{"formula": "Sc2InN3(100)", "sg": "C2/m", "case": "9.6 Å film", "xc": "DFT-PBEsol", "average nearest-neighbor distance [Å]": 2.141, "slab thickness d between the centres of the outermost atoms [Å]": 8.067, "separation of the closest pair of atoms [Å]": 2.053}
{"formula": "Cu2Al3", "sg": "P-3m1", "case": "platinum atom occupying a copper lattice site, 1 in 12", "xc": "DFT-r2SCAN", "unit-cell edge length a [Å]": 4.123, "cell parameter along the c axis [Å]": 4.985, "average of the 11 shortest interatomic distances from the doping site [Å]": 2.642, "relative variation of the volume per atom [%]": 1.044}
{"formula": "YScTa2O8", "sg": "P2", "xc": "SevenNet-0 (machine-learned potential)", "G_VRH [GPa]": 53.91, "aggregate Young's modulus Y (VRH) [GPa]": 143.8, "highest phonon frequency at q = 0 for the cell used in the calculation [1/cm]": 784.6, "Poisson's ratio νH in the Hill approximation": 0.334, "aggregate compressional wave velocity VP [km/s]": 5.621, "aggregate shear-wave velocity VS [km/s]": 2.807}
{"formula": "GaAlNP(11-20)", "sg": "P3m1", "case": "3.5 Å film", "xc": "PET-MAD-S 1.6 (machine-learned potential)", "specific surface energy [J/m2]": 0.4}
{"formula": "GeBiSbTe4", "sg": "Cm", "case": "two-dimensional structure, 1 layer", "xc": "rev-vdW-DF2", "average nearest-neighbor distance [Å]": 2.972, "out-of-plane distance between the outermost atoms [Å]": 11.29, "unit-cell edge length a [Å]": 4.278, "b-axis lattice constant [Å]": 7.406}
{"formula": "CdCl2-type CoCl2", "sg": "R-3m", "xc": "DFT (LDA)", "net spin moment [μB/atom]": 1.0}
{"formula": "HfTa2C3", "sg": "P-3m1", "case": "neutral vacant carbon site (next to 6 Ta), 24-atom cell", "xc": "AM05", "density of states within about 0.4 eV of the Fermi energy [states/eV per atom]": 0.288}
{"formula": "PdPtSTe", "sg": "R3m", "case": "two-dimensional structure, 4 layers", "xc": "optB88-vdW", "density of states within about 0.2 eV of the Fermi energy [states/eV per atom]": 0.606}
{"formula": "ordered InTe0.5Se0.5", "sg": "P1", "case": "neutral vacant tellurium site (site 1 of 4), 32-atom cell, from the pure elements", "xc": "r2SCAN+rVV10", "remark": "doubtful: it relaxed to a cell whose proportions differ from the given one's by over 8%", "energy of formation [eV]": 2.0}
{"formula": "WGeSi", "sg": "I4mm", "case": "aluminum atom occupying a silicon lattice site, 1 in 9", "xc": "DFT-PBEsol", "unit-cell edge length a [Å]": 3.259, "cell parameter along the c axis [Å]": 8.043, "average of the 10 shortest interatomic distances from the doping site [Å]": 2.684, "relative variation of the volume per atom [%]": 0.498}
{"formula": "ordered Ga0.5Al0.5BN2(11-20)", "sg": "P3m1", "case": "5.8 Å film", "xc": "PBE0@PBE", "electron affinity (EA) [eV]": 2.3}
{"formula": "ordered Ga0.5Al0.5Sb", "sg": "Cm", "case": "neutral antisite aluminum on the antimony sublattice (next to 1 Al and 3 Ga), under -1% of biaxial strain in the (11-20) plane, 32-atom cell", "xc": "DFT-PBEsol", "calculated energy gap between occupied and unoccupied states [eV]": 0.000}
{"formula": "hexagonal-diamond Ge(0001)", "sg": "P6_3/mmc", "case": "10.1 Å film, hydrogen-capped", "xc": "DFT-HSE06", "calculated lowest direct bandgap [eV]": 0.767}
{"formula": "LaCoAl4", "sg": "Pmma", "xc": "DFT-PBEsol", "calculated bandgap [eV]": 0.0}
{"formula": "ordered Zr0.5Ti0.5GeSi", "sg": "C2", "xc": "DFT-PBE", "density of states within about 0.4 eV of the Fermi energy [states/eV per atom]": 0.364}
{"formula": "HfMoN2", "sg": "P-6m2", "xc": "DFT-PBE", "unit-cell edge length a [Å]": 3.638, "cell parameter along the c axis [Å]": 4.439, "D_calc [g/cc]": 9.872, "average nearest-neighbor distance [Å]": 2.100, "separation of the closest pair of atoms [Å]": 2.100}
{"formula": "α-SrSi2", "case": "nickel atom occupying a silicon lattice site, 1 in 16", "xc": "DFT-r2SCAN", "substitutional energy [eV]": -0.3}
{"formula": "B2 HfCo", "sg": "Pm-3m", "experiment": "a = 3.165 Å (primitive cubic, powder, mechanically alloyed)", "xc": "DFT-PBEsol", "remark": "not the ground state", "unit-cell edge length a [Å]": 3.123, "D_calc [g/cc]": 12.94, "average nearest-neighbor distance [Å]": 2.705, "separation of the closest pair of atoms [Å]": 2.705}
{"formula": "Cd2ZnS3(11-20)", "sg": "P3m1", "case": "8.1 Å film", "xc": "DFT-PBE", "average nearest-neighbor distance [Å]": 2.405, "slab thickness d between the centres of the outermost atoms [Å]": 6.680, "separation of the closest pair of atoms [Å]": 2.282}
{"formula": "ZrTiVN3", "sg": "P3m1", "case": "neutral N vacancy (next to 3 Ti and 3 V), 24-atom cell, from the pure elements", "xc": "DFT (LDA)", "remark": "doubtful: it includes the strain energy of another functional's geometry", "energy of formation [eV]": 3.0}
{"formula": "ordered CdS0.75Te0.25", "sg": "Amm2", "case": "iodine atom occupying a sulfur lattice site (site 2 of 2), 16.7% I", "xc": "DFT-PBE", "calculated energy gap between occupied and unoccupied states [eV]": 0.000}
{"formula": "TiSiO4(010)", "sg": "Cmmm", "case": "12.7 Å film", "xc": "DFT-PBE", "specific surface energy [J/m2]": 0.8}
{"formula": "PdAu3(100)", "sg": "I4/mmm", "case": "4.1 Å film", "xc": "EAM (force field)", "specific surface energy [J/m2]": 1.2}
{"formula": "Y2Sc3N5", "sg": "C2/m", "xc": "PET-MAD-S 1.6 (machine-learned potential)", "average volume per atom [A^3/atom]": 13}
{"formula": "KO3Cl phase II", "sg": "R3m", "case": "strontium atom occupying a potassium lattice site, 1 in 7", "xc": "DFT-r2SCAN", "largest atomic spin magnetic moment [Bohr magnetons]": 0.089}
{"formula": "SnSi5C3Ge3", "sg": "P3m1", "xc": "SevenNet-l3i5 (machine-learned potential)", "G_VRH [GPa]": 33.97, "aggregate Young's modulus Y (VRH) [GPa]": 91.69, "elastic stiffness c11 [GPa]": 136.2, "elastic stiffness c12 [GPa]": 64.27, "elastic stiffness c13 [GPa]": 86.95, "elastic stiffness c33 [GPa]": 190.4}
{"formula": "2H-CuInO2", "sg": "P63/mmc", "case": "(11-20) surface, 5.0 Å film", "xc": "DFT (LDA)", "electron affinity (EA) [eV]": 4.7}
{"formula": "SrCu4As2", "sg": "R-3m", "xc": "DFT-PBE", "formation energy from the elements [eV per atom]": -0.3}
{"formula": "Zr2Ag", "sg": "I4/mmm", "case": "(001) surface, 11.9 Å film", "xc": "PW91", "density of states within about 0.2 eV of the Fermi energy [states/eV per atom]": 1.335}
{"formula": "wurtzite ZnTe(11-20)", "sg": "P6_3mc", "case": "4.2 Å film", "xc": "DFT (LDA)", "average nearest-neighbor distance [Å]": 2.527, "slab thickness d between the centres of the outermost atoms [Å]": 2.546, "separation of the closest pair of atoms [Å]": 2.527}
{"formula": "TiSnS2Se2", "sg": "Pm", "case": "sheet, 1 layer", "xc": "DFT (LDA)", "remark": "doubtful", "workfunction [eV]": 6.1}
{"formula": "IrPtSi2", "sg": "P2_1/m", "case": "neutral antisite platinum on the iridium sublattice, 32-atom cell, from the pure elements", "xc": "PET-OMAD-S (machine-learned potential)", "energy of formation [eV]": 0.0}